LiBi2 (space group Cmcm, orthorhombic) was studied in MACE-MPA-0 (machine-learned potential), where its enthalpy of formation equals -0.20 eV atom⁻¹.
Pt2Pd2Si3Ge (space group Pm) was studied in DFT (LDA) (remark: doubtful: it includes the strain energy of another functional's geometry), where its enthalpy of formation equals -0.62 eV atom⁻¹.
Within MACE-MPA-0 (machine-learned potential), Nb4CN3 (space group P-3m1, trigonal) is found to have an enthalpy of formation of -0.89 eV atom⁻¹.
NaVW2O8 (space group P2/c) was studied in PBE+U, where its enthalpy of formation equals -2.31 eV atom⁻¹.
ordered GeS1.5Se0.5 (space group P3m1, trigonal) was studied in rev-vdW-DF2, where its enthalpy of formation equals -0.25 eV atom⁻¹.
Ga2ScInN4 (space group R3m, rhombohedral) was studied in DFT-PBE, where its enthalpy of formation equals -0.33 eV atom⁻¹.
Within DFT-PBEsol, HfTa3Se5O3 (space group Pmm2) is found to have an enthalpy of formation of -1.43 eV atom⁻¹.
Within DFT (LDA), ordered Zr0.5Ti0.5S2 (space group P2_1/m, monoclinic) is found to have an enthalpy of formation of -1.60 eV atom⁻¹.
Within PBE+rVV10L, CrFeZnIn (space group P4mm, tetragonal) is found to have an enthalpy of formation of 0.28 eV atom⁻¹.
RbPb2AsBr2 (space group P-6m2) was studied in PET-OMat-S (machine-learned potential), where its enthalpy of formation equals -0.88 eV atom⁻¹.
TiMoN2 (space group P-6m2, hexagonal) was studied in PET-OMAD-S (machine-learned potential), where its enthalpy of formation equals -1.13 eV atom⁻¹.
Within DFT-PBEsol, Ce2TiAlO6 (space group P4/mmm, tetragonal) is found to have an enthalpy of formation of -3.22 eV atom⁻¹.